First-principles data

We ran a thermal average over PBEsol's bands (fitted to HSE06's, with spin-orbit coupling) on tetragonal CdZnSi₂As₄ (space group No. 82) (carriers: holes) and found that its holes' conductivity mass on HSE06's bands is 0.434 mₑ.